MoTiMn2O6 in No. 1 | r²SCAN+U | energy of formation -2.40 eV/atom
MnRh2H3 in Cmmm | r2SCAN | volume 8.1 Å³/atom
Rh2NdAs2 in No. 129 | r2SCAN | volume 18.1 Å³/atom
CuBe2BS4 in I-4 | PBE | volume 14.4 Å³/atom
MgBa2F6 in No. 139 | GW (G₀W₀@r²SCAN) | theoretical band gap 11.03 eV
Cs2TlF5 in P4/mmm | HSE06 | theoretical band gap 5.13 eV
Ni2Sr3O5Cl2 in No. 139 | r2SCAN | bulk modulus 61 GPa
NiRaO3 in No. 194 | r2SCAN | net moment 0.00 μB/atom
Fe2Sr3O5I2 in No. 139 | r²SCAN+U | energy of formation -2.31 eV/atom
Hf2CaSrO6 in No. 31, species: O2 | r2SCAN | energy to give off O2 11.81 eV per molecule | mass that the first step gives off as O2 5.1 %
LaMgAg in P-62m | PBE | volume 26.5 Å³/atom
cubic BaZrO3 in Pm-3m | PBE | density 6.08 g/cm³ | energy above competing phases -61 meV/atom | cohesive energy 6.77 eV/atom; vs expt.: density 6.232 g/cm³ (perovskite type, X-ray cell volume)
HgTl2Br4 in No. 4 | HSE06 | theoretical band gap 3.06 eV
Zr2Mg3Sb3 in No. 193 | PBE | energy of formation -0.35 eV/atom
RbHSe in P4/nmm, start: HSE06 | derived from G₀W₀@HSE06 | widening of HSE06's gap by G0W0 1.70 eV
TiCsF4 in No. 63 | r2SCAN | energy of formation -3.51 eV/atom